## cesium lanthanum sulfate (CsLa(SO4)2) (space group P21/c), (10-2) slab, outermost layer 2 O, subsurface O, from the bulk band edges
DFT-HSE06 results
ionisation energy: 8.76 eV

## cesium tellurate (Cs2TeO4) (space group Pnma), (001) slab, outermost layer Cs, subsurface 2 O, from the bulk band edges
DFT-HSE06 results
ionisation energy: 6.67 eV